First-principles data

1. Ta–O bond cleavage in TaO(OH)2-OTaO(OH)2 (a cluster model of Ta2O5) by HF in aqueous solution, 2 addl. explicit H2O, 1 M etchant, alt. path (not lowest found), ligand association at the metal first: PBE0-D3(BJ)/SMD//B3LYP-D4 (remark: this method missed its lab check; the metal has fewer neighbors than in many solids, so may react far more easily than its film; the metal may hold too few waters; ωB97M-V's barriers on metals are below measured ones; forms with a further bridge, which can be much lower, were left out) Gibbs free energy barrier at 25 °C (largest rise from the reactants or any preceding minimum) 61.3 kJ/mol
2. aqueous cleavage of the Si-O bond of Si(C(CH3)3)(CH3)2-OSiH3 (a cluster model of a silylated oxide or low-k film) by water (helped by H3PO4), direct mechanism with no adduct intermediate, 3 additional explicit waters, etchant concentration 1 mol/L: ωB97M-V/SMD//B3LYP-D4 (remark: this method missed its lab check) Gibbs free energy barrier at 25 °C (largest rise from the reactants or any preceding minimum) 119.2 kJ/mol, log10 k (Eyring, per bond, k in s⁻¹, 25 °C, 1 M etchant) -8.1, per-bond log_10(k_TST/L mol⁻¹ s⁻¹) at 25 °C in the dilute limit -8.1
3. silicon cluster Si(SiH3)(OH)2-H: Si-H cleavage by acid hydrolysis with aqueous H3O⁺, direct mechanism with no adduct intermediate, 3 additional explicit waters, etchant concentration 1 mol/L: ωB97M-V/C-PCM//B3LYP-D4 (remark: this method missed its lab check; probably too high, as the hydronium must stay beside the bond) Gibbs free energy barrier at 25 °C (largest rise from the reactants or any preceding minimum) 118.3 kJ/mol, log10 k (Eyring, per bond, k in s⁻¹, 25 °C, 1 M etchant) -7.9
4. the aqueous oxidation of the Si-Si bond of Si(OH)3-SiH2PH2 (a cluster model of phosphorus-doped silicon) by H2O2, 3 further explicit waters, etchant at 1 mol/L, an alternative to the lowest path found, multistep oxidation: ωB97M-V/C-PCM//B3LYP-D4 (remark: this method missed its lab check) Gibbs free energy barrier at 25 °C (largest rise from the reactants or any preceding minimum) 108.2 kJ/mol